DFT results

## tantalum(V) nitride (space group Cmcm), cerium-on-tantalum substitution (CeTa), substitutional on Wyckoff letter c (multiplicity 4), nitrogen coordination number 6, mean neighbour distance 2.08 Å
r2SCAN results
remark: this charge state isn't settled
Bader charge of the Ce atom in charge state +3: 2.21 e
Bader charge of the Ce atom in charge state +2: 2.20 e
Bader charge of the Ce atom in charge state -1: 2.14 e